Computed values

a free-standing (001) film of 6 cation layers cut from polar orthorhombic (Pca21) HfO2, polar axis c, 1×2 cell, with 2 × (OH⁻ added on the positive face and H⁺ added on the negative face), doped with 2 La for Hf and 1 O vacancy per 52 Å² cell, dopants in the outermost cation layer at the polarization's positive face by r2SCAN on r2SCAN+rVV10 geometries (remark: the same calculation in r2SCAN+rVV10 missed its lab check; the doped film is only metastable with the dopants in the middle) → segregation energy from the film's middle (negative if favorable) -0.993 eV per La
free-standing Hf₀.₅Zr₀.₅O₂ slab (parent phase: monoclinic P21/c, orientation: (-111), cation layers: 6), Hf and Zr in alternate planes, bare, doped with 1 La for Hf and 1 interstitial H per 44 Å² cell, dopants in the second cation layer by r2SCAN+rVV10 (remark: this method missed its lab check) → segregation energy from the film's middle (negative if favorable) 0.012 eV per La